Calculated properties

Formula & System & Functional & Remark & Result \\
\hline
S replacing Si at the (011) twin boundary in C54-phase TiSi$_{2}$ & one solute atom per 1.13 nm², with a the shortest axis and c the longest & r2SCAN & not checked against measurements & Rice-Wang strengthening energy per solute atom (positive = strengthening, negative = embrittling), solute in its most stable site on either fracture surface -2.00 eV; solute-induced change in work of separation, with the solute at its most stable site on either fracture surface -0.28 J m⁻²; free surface segregation energy E$_{seg}$ (bulk TiSi$_{2}$ substitutional reference, solute in its lowest-energy site on either fracture surface, exothermic negative) -1.95 eV \\
gaseous Ta(NtBu)(NEtMe)3⁺ & doublet, cation of: (tert-butylimido)tris(ethylmethylamido)tantalum (TBTEMT) & ωB97X-D3(BJ) & - & shortest center-to-ligand Ta-N distance 1.777 Å; longest Ta–N distance from the central atom to a ligand 2.122 Å; smallest angle subtended at tantalum by two bonded nitrogen atoms 93 deg; largest nitrogen–tantalum–nitrogen bond angle 117 deg \\